{"compound": "Heusler Co2MnSb", "space_group": "Fm-3m, no. 225", "method": "r2SCAN", "logarithmic derivative of the magnetic moment with respect to volume": 0.23, "bulk modulus [GPa]": 181}
{"compound": "Co2Rh5Pt5", "space_group": "C2/m, no. 12", "method": "r2SCAN", "logarithmic derivative of the magnetic moment with respect to volume": 2.25, "bulk modulus [GPa]": 244}